Computed values

NiSi (nickel monosilicide) (space group Pnma), V_Ni–I complex by r2SCAN+rVV10 on rescaled r2SCAN geometries (remark: not checked against measurements; the lowest interstitial has a host atom off its site, which may take a high barrier to reach; the small cell strains the interstitial, raising its energy) => log10 of the vacancies per host atom needed to trap half of the I (100 °C) -30.9, log10 of the vacancies per host atom needed to trap half of the I (400 °C) -17.2, log10 of the vacancies per host atom needed to trap half of the I (800 °C) -10.9